Computed values

compound  case  theory  shortest bond from adsorbate C to surface Y [Å]  largest change in Pt-C bond length on adsorption [Å]
Pt(MeCp)Me3 adsorbed on hydroxylated bixbyite Y2O3(111), with 3.1 bridging OH per nm²  0.52 intact molecules per nm²  r2SCAN+rVV10  3.14  0.030